| Formula | Space group | System | Method | Remark | Result |
|---|---|---|---|---|---|
| hexagonal lanthana | - | substitutional Bi impurity at the La site, q = +1, S = 1/2, approximately C_3v symmetry | DFT-HSE06 | this charge is never the stable one | total bismuth spin population 0.19 electrons; total lanthanum spin population 0.00 electrons; total oxygen spin population 0.80 electrons |
| Rh(COD)(Cp)(ads) + O(ads) → Rh(cyclo[CCH2CH2CHCHCH2CH2CH])(Cp)(ads) + OH(ads) on Rh(100) | - | cod: 1,5-cyclooctadiene | harmonic transition-state theory on RPBE//rev-vdW-DF2 | an adsorbate's ring lies on the surface, and has nearly left its metal | log10 of the reverse rate constant in s⁻¹ at 300 °C, per site at unit coverages -8.0 |
| SiCl4* scission to SiCl3* + Cl* on Si-terminated ZrSi2 (021) (axis convention c < a < b) | - | - | r²SCAN+rVV10//rev-vdW-DF2 | the same calculation in rev-vdW-DF2 missed its lab check; DFT didn't follow the whole path | forward barrier Ea,fwd, referenced to the adsorbed reactant 0.36 eV; TS energy vs. gas-phase reactant -0.02 eV |
| anatase TiO2(001) hydroxylated to 4.7 terminal OH groups/nm² | - | surface O atom (bonded to Ti; accepting an H bond from N, accepting an H bond from O; 0.2 Å below the adsorbate-free surface's top heavy atom) beside the adsorbed product of the step (O)2Ti(NMe2)2* + H2O → (O)2Ti(NMe2)(OH)* + HNMe2 (earlier: Ti(NMe2)4 binds at O-H and loses NMe2 as HNMe2, then the grafted group loses NMe2 as HNMe2 to another O-H), surface coverage 0.78 nm⁻² | r²SCAN ΔSCF on r²SCAN+rVV10 geometries | its lab check passed, but had no case like this; the real surface's full reconstruction is left out; one NMe2 had taken a further hydrogen beforehand, which the equation doesn't show; the product may have lower forms | O 1s binding energy (referenced to the vacuum level of the adsorbate-free surface, calibrated to one measured line) 535.08 eV; oxygen 1s core-electron binding energy shift (ΔCEBE) from the same level in the substrate -0.57 eV; O 1s initial-state shift vs. the substrate line -0.89 eV; final-state component of the O 1s CLS (referenced to the substrate line) 0.32 eV |
| molybdenum | Im-3m | ordered alloy with As substituting for 1 of 16 Mo atoms, neutral Mo15As supercell, space group Pm-3m, uniaxial tension along [100], transverse stresses relaxed | DFT-r2SCAN | - | transverse strain perpendicular to the loading direction and to [010] at 1% tensile strain -0.3 %; transverse strain perpendicular to the loading direction and to [010] at 2.5% tensile strain -0.7 %; transverse strain perpendicular to the loading direction and to [010] at 5% tensile strain -1.4 %; transverse strain perpendicular to the loading direction and to [010] at 7.5% tensile strain -2.1 %; transverse strain perpendicular to the loading direction and to [010] at 10% tensile strain -2.9 %; transverse strain perpendicular to the loading direction and to [010] at 12.5% tensile strain -3.7 % |
| In-Ga-Zn oxide (amorphous, 2:3:1 metal atomic ratio) | - | O atom (bonded to 1 In, 1 Ga and 2 Zn; 3.37 Å from the defect) at an O vacancy holding one H (charge +1; as H on metal; the missing O was bonded to 1 In, 1 Ga and 1 Zn; nearest metals In at 1.7 Å, Zn at 2.1 Å, Ga at 2.4 Å, In at 3.2 Å and In at 3.4 Å) | LAK on r²SCAN geometries | such values missed their lab check; a learned potential made the glass; includes a lasting rearrangement of the glass; the sign means little, as η is near 1 | ¹⁷O C_Q -2.03 MHz |
| a-InGaZnO4 functionalized with OH at 6.9 groups/nm² | - | O atom (in C4H13N2OTi; bonded to H and Ti; donating an H bond to O) of the adsorbed product of the step O-Ti(NMe2)3* + H2O → O-Ti(NMe2)2(OH)* + HNMe2 (earlier: Ti(NMe2)4 binds at O-H and loses NMe2 as HNMe2), surface coverage 0.86 nm⁻² | HSE06 ΔSCF on r²SCAN+rVV10 geometries | not checked against measurements; one small patch, and a learned potential made the glass; the surface is metastable, as it has a lower form; the product may have lower forms | XPS chemical shift of O 1s vs. O bonded to 2 H in H2O(g) -4.44 eV |
| low-quartz SiO2(0001), initially bare with surface Si-O-Si linkages, after 1.4 O per square nanometer are each substituted with 2 Cl | - | lateral cell area of 1.44 nm² | r²SCAN+rVV10 | a rebuilt layer, which a real surface needn't reach | modification-induced vacuum level shift, measured against the potential deep inside the slab 0.02 eV |
| zincblende zinc telluride | - | substitutional In impurity at the Zn site, q = +1, defect density 1×10²⁰ cm⁻³, without phonon-carrier scattering | HSE06 (partly with r²SCAN force constants) + T-matrix and Boltzmann transport | the same calculation in r2SCAN missed its lab check on dopants that give free carriers; the defect's scattering is probably a little low; the change in the bonds probably reaches beyond the atoms calculated | κph at T = 200 K 24.2 W m⁻¹ K⁻¹; κph at T = 400 K 11.5 W m⁻¹ K⁻¹; κph at T = 600 K 7.05 W m⁻¹ K⁻¹ |
| BeSe | F-43m | in tension along [111], other stresses relaxed | DFT-PBEsol | the same calculation in r2SCAN missed its lab check | ideal tensile strength (ITS, first local maximum in true stress) 14.0 GPa |
| the aqueous cleavage of the Si-O bond of Si(OH)3-OH by water | - | 1 further explicit water, in pure water, an alternative to the lowest path found, associative path | PBE0-D3(BJ)/SMD//B3LYP-D4 | this method missed its lab check | Gibbs free energy barrier at 25 °C (largest rise from the reactants or any preceding minimum) 102.2 kJ/mol |
| the reaction Al(C2H5)2(Cp)* → Al(C2H5)2* + (Cp)* on Al/Ru-terminated RuAl(110) | - | - | r²SCAN+rVV10//rev-vdW-DF2 | the same calculation in rev-vdW-DF2 missed its lab check; the slab's lower magnetic state isn't used | TS energy vs. gas-phase reactant -3.31 eV |
| a-Ta2O5 functionalized with OH at 4.7 groups/nm² | - | Cl atom (in AlCl; bonded to Al) of the adsorbed product of the step O-H* + O-AlMeCl* → (O)2AlCl* + CH4 (earlier: AlMe2Cl monomer binds at O-H and loses Me as CH4), surface coverage 0.79 nm⁻² | r²SCAN+rVV10 | one small patch, and a learned potential made the glass; the surface is metastable, as it has a lower form; the product may have lower forms | interatomic distance between bonded Cl and Al atoms 2.11 Å; Δz above the uppermost heavy atom of the adsorbate-free surface 0.5 Å |
| reaction HfCp2Cl2* → HfCp2Cl* + Cl* on Si-terminated HfSi(210) (axes b < c < a) | - | - | RPBE//rev-vdW-DF2 | the top lies below the separated reactants or products | forward barrier Ea,fwd, referenced to the adsorbed reactant 0.11 eV; TS energy vs. gas-phase reactant -0.10 eV |
| amorphous In-Ga mixed oxide with a molar In-to-Ga ratio of 3:1 | - | O atom (bonded to 3 In and 1 Ga; 3.64 Å from the defect) at interstitial H (charge -1; as H on metal; nearest metals Ga at 1.7 Å, In at 2.0 Å, Ga at 2.6 Å, In at 3.6 Å and Ga at 3.7 Å) | DFT-r2SCAN | such values missed their lab check; a learned potential made the glass; usually not the lowest form at this charge | ¹⁷O C_Q 1.65 MHz; EFG tensor asymmetry 0.12 |
| amorphous In-Zn oxide (In:Zn = 1:3) | - | Zn atom (bonded to 4 O; 3.99 Å from the defect) (the lower in coupling of 2 such) at an O vacancy with one H 3.0 Å away (charge -1; as H on metal; the missing O was bonded to 1 In and 3 Zn; the metals nearest to the vacant site are Zn at 1.4 Å, Zn at 1.5 Å, In at 2.1 Å, Zn at 2.5 Å and Zn at 3.2 Å) | LAK on r²SCAN geometries | such values missed their lab check; a learned potential made the glass; it may ionize in a larger cell; metals trap two of the electrons, and in HSE06 such forms are almost never as stable as charge +1 | ⁶⁷Zn NMR quadrupolar coupling parameter C_Q -13.1 MHz |
| La2Si2O7 glass | - | reaction La-O + CH3OH → La-OCH3 + H-O of one molecule with one La-O bond, for one 2.36 Å bond chosen for a low-energy transition state, attacked La bonded to 6 O, leaving O bonded to 1 Si and 2 La at 101° and 165° to that bond | r²SCAN on r²SCAN+rVV10 geometries | not checked against measurements; a learned potential made the glass; other bonds change too; the search is unsure in glasses with a metal | energy of the pre-reaction complex relative to the gas-phase molecule and the bare glass -0.55 eV |
| ordered In0.125Al0.875N | Cm | substitutional H impurity at the N site, chemically ordered alloy, 4b position with a first shell of 3 Al and 1 In at a mean radius of 1.92 Å | DD-RSH-CAM | a charge may not be stable | acceptor ionization energy (0/-) 5.10 eV; (0/-) acceptor level below the conduction band 0.11 eV |
| H3PO4 attack on a Si(OSiH3)(OH)2-OSiH3 cluster representing SiO2 with Si–O bond rupture in aqueous medium | - | 6 additional explicit water molecules, 1 M etchant, associative pathway, not the lowest path found | ωB97M-V/C-PCM//B3LYP-D4 | this method missed its lab check | Gibbs free energy barrier at 25 °C (largest rise from the reactants or any preceding minimum) 91.4 kJ/mol |
| single Mo atom adsorbed on Al(111) at a biaxial strain of −3% | - | - | RPBE | not checked against measurements; the adatom is metastable, as it's lower once it enters or rearranges the surface; functionals disagree on its spin | hopping diffusion barrier E_hop along the lowest-barrier direction 0.315 eV; energy barrier for the exchange mechanism with a surface atom 0.748 eV |
| amorphous Ga-Zn oxide (Ga:Zn = 5:1) | - | O atom (bonded to 3 Ga; 3.56 Å from the defect) at an O vacancy holding two H (charge +2; as one H on metal and a hydroxyl; the missing O was bonded to 3 Ga; nearest metals Ga at 1.8 Å, Ga at 1.8 Å, Ga at 2.5 Å, Ga at 3.3 Å and Ga at 3.4 Å) | DFT-r2SCAN | such values missed their lab check; a learned potential made the glass | ¹⁷O C_Q 4.36 MHz; EFG tensor asymmetry 0.38 |
| otherwise bare AlN(10-10) surface | - | reaction Cl* + H* → HCl(g) (recombinative desorption) at two top atoms that face each other across a trough (Al-Cl and N-H), periodic cell with a 1.23 nm² cross section | r²SCAN+rVV10 | - | zero-point vibrational energy correction to the reaction energy with the products separated -0.14 eV |
| O vacancy in the vicinity of the a-InGaZnO4/a-SiO2 interface (model no. 2) | - | 1.8 Å into the amorphous SiO2 from interface 1, total charge 0, reaction: among the atoms of Si-Si + NH3, a step that breaks Si-H and N-H and forms Si-H and N-H | RPBE | one path at one site in one model; only one step of a longer route, starting from an intermediate; not checked against measurements | reaction energy (negative = exothermic) 0.00 eV |
| cubic Y2O3 | Ia-3 | Al on Y's site next to a vacancy of O, charge +2, on the Y site with 6 O at 2.25 to 2.33 Å, atom: O with 1 Al at 1.85 Å and 3 Y at 2.30 to 2.62 Å, 1.9 Å from the defect | PBEsol ΔSCF on r²SCAN geometries | such values missed their lab check | O 1s core-level binding energy shift from the defect-free crystal 1.03 eV |